1. alpha-GaN, manganese incorporated on the gallium sublattice paired with boron incorporated on the gallium sublattice, charge +2, spin 1, about Cs symmetry, nucleus: Ga with 4 N at 1.93 to 2.01 Å, 3.18 Å from the atom with the most spin, mean of 2 alike: hybrid DFT (HSE06) (remark: the isotropic part lacks core polarization) principal value of A(⁶⁹Ga) closest to zero 26.3 MHz, ⁶⁹Ga A-tensor eigenvalue of intermediate magnitude 26.8 MHz, principal value of A(⁶⁹Ga) with the greatest magnitude 33.0 MHz